Formula & Space group & System & Theory & Remark & Ni impurity formation energy in the Nb-rich limit, referenced to bulk Ni [eV] & Ni impurity formation energy in the N-rich limit, referenced to bulk Ni [eV] \\
\hline
NbN & P-6m2 & Ni on N's site, rich limits set by the pure elements or spontaneous vacancies, ignoring other compounds & PBEsol on r2SCAN geometries & not checked against measurements & 4.61 & 7.28 \\